{"formula": "tetragonal LaTi2Si2C", "sg": "P4/mmm, #123", "xc": "hybrid DFT (HSE06)", "remark": "doubtful: it includes the strain energy of another functional's geometry", "formation energy per atom [eV per atom]": -0.9}
{"formula": "RhNi2Mg3", "sg": "P4/mmm", "xc": "DFT (PBEsol)", "formation energy per atom [eV per atom]": -0.2}
{"formula": "trigonal NbHf2SiC4", "sg": "P3m1, #156", "xc": "DFT (PBEsol)", "formation energy per atom [eV per atom]": 0.0}
{"formula": "orthorhombic TiNbSi2", "sg": "Immm, #71", "xc": "hybrid DFT (HSE06)", "remark": "doubtful: it includes the strain energy of another functional's geometry", "formation energy per atom [eV per atom]": -0.5}